Task: estimate the rev-vdW-DF2 result for V2WMoTe8 [Pmm2, orthorhombic] (-1.5% biaxial strain in the (010) plane).
Answer: cell parameter a 3.508 Å, b 13.74 Å, lattice constant c 6.083 Å, density 7.944 g/cm³, mean NN distance 2.683 Å and minimum first-shell distance around Te 2.667 Å

Task: estimate the PBEsol result for Ba2RuTaO6 [P4/mmm, tetragonal] (+1.2% biaxial strain in the (001) plane).
Answer: cell parameter a 4.103 Å, lattice constant c 7.998 Å, density 8.047 g/cm³, mean NN distance 2.163 Å, minimum first-shell distance around O 1.952 Å and maximum distance from O to its first-shell neighbors 2.052 Å